Simulation summary

| Crystal | Space group | Functional | Harmonic mean of the directional hole effective masses [mₑ] |
|---|---|---|---|
| Cu2CaSiSSe3 | Cm | TASK | 0.765 |